Calculated properties

We ran ωB97M-V/SMD//B3LYP-D4 on hydrolytic cleavage of the indium–phosphorus bond of the InP model compound In(OH)<sub>2</sub>(H<sub>2</sub>O)-PH<sub>2</sub> by H2O in an aqueous medium (6 extra explicit H2O, pure water, hydrolysis reaction) (remark: this method missed its lab check; the metal has fewer neighbors than in many solids, so may react far more easily than its film; the metal may hold too few waters; ωB97M-V's barriers on metals are below measured ones) and found that its largest free energy barrier at 25 °C measured from the reactants or any preceding minimum is 96.3 kJ mol⁻¹ and its log10 of the reaction rate per bond in 1/s from the Eyring equation for pure water at 25 °C is -4.1.
We ran LC-ωPBE-D3(BJ)/SMD//B3LYP-D4 on the cleavage of the Ti–O bond by NH<sub>3</sub> in water for the Ti(OH)<sub>3</sub>-OTi(OH)<sub>3</sub> cluster model of TiO<sub>2</sub> (3 additional explicit water molecules, 1 M etchant, pathway in which the metal first binds the incoming group) (remark: this method missed its lab check; B3LYP-D4 and ωB97M-V disagree, so the saddle may be misplaced; the metal has fewer neighbors than in many solids, so may react far more easily than its film; the metal may hold too few waters; ωB97M-V's barriers on metals are below measured ones; forms with a further bridge, which can be much lower, were left out) and found that its largest free energy barrier at 25 °C measured from the reactants or any preceding minimum is 48.3 kJ mol⁻¹ and its log10(k<sub>Eyring</sub>/s⁻¹) per bond at 25 °C with 1 mol/L etchant is 4.3.
When hydrolytic cleavage of the germanium–oxygen bond of the GeO<sub>2</sub> model compound Ge(OH)<sub>3</sub>-OGe(OH)<sub>3</sub> by H2O in an aqueous medium (1 further explicit water, in pure water, an alternative to the lowest path found, associative path) is calculated with ωB97M-V/SMD//B3LYP-D4 (remark: this method missed its lab check), the largest free energy barrier at 25 °C measured from the reactants or any preceding minimum is 72.4 kJ mol⁻¹.
When the aqueous cleavage of the B-N bond of B(NH2)2-NHB(NH2)2 (a cluster model of boron nitride) by water (helped by H3PO4) (3 further explicit waters, etchant at 1 mol/L, an alternative to the lowest path found, associative path) is calculated with ωB97M-V/C-PCM//B3LYP-D4 (remark: this method missed its lab check), the largest free energy barrier at 25 °C measured from the reactants or any preceding minimum is 73.2 kJ mol⁻¹.
We ran DLPNO-CCSD(T)/CBS//B3LYP-D4 plus ωB97M-V/SMD solvation on Si–H bond oxidation in SiH(OH)<sub>2</sub>-H by aqueous H<sub>2</sub>O<sub>2</sub> (3 extra explicit waters, c(etchant) = 1 mol/L, oxidation in one step) (remark: this method missed its lab check) and found that its largest free energy barrier at 25 °C measured from the reactants or any preceding minimum is 121.0 kJ mol⁻¹ and its log10(k<sub>Eyring</sub>/s⁻¹) per bond at 25 °C with 1 mol/L etchant is -8.4.
We ran LC-ωPBE-D3(BJ)/SMD//B3LYP-D4 on HF<sub>2</sub>⁻-mediated Si–O bond scission in the SiO<sub>2</sub> model cluster Si(OH)<sub>2</sub>F-OSi(OH)<sub>3</sub> in water (6 additional explicit water molecules, 1 M etchant, associative pathway, not the lowest path found) (remark: this method missed its lab check) and found that its largest free energy barrier at 25 °C measured from the reactants or any preceding minimum is 47.1 kJ mol⁻¹.
When the aqueous cleavage of the Al-O bond of AlCl2(H2O)-OAl(OH)2(H2O) (a cluster model of Al2O3) by acid hydrolysis with H3O⁺ (3 further explicit waters, etchant at 1 mol/L, hydrolysis) is calculated with PBE0-D3(BJ)/SMD//B3LYP-D4 (remark: this method missed its lab check; the metal has fewer neighbors than in many solids, so may react far more easily than its film; the metal may hold too few waters; ωB97M-V's barriers on metals are below measured ones; forms with a further bridge, which can be much lower, were left out), the largest free energy barrier at 25 °C measured from the reactants or any preceding minimum is 30.1 kJ mol⁻¹ and the log10(k<sub>Eyring</sub>/s⁻¹) per bond at 25 °C with 1 mol/L etchant is 7.5.
We ran ωB97M-V/C-PCM//B3LYP-D4 on H<sub>3</sub>PO<sub>4</sub>-mediated Si–O bond cleavage of Si(OH)<sub>3</sub>-OH in water (1 further explicit water, etchant at 1 mol/L, associative path) (remark: this method missed its lab check) and found that its largest free energy barrier at 25 °C measured from the reactants or any preceding minimum is 55.6 kJ mol⁻¹ and its log10(k<sub>Eyring</sub>/s⁻¹) per bond at 25 °C with 1 mol/L etchant is 3.0.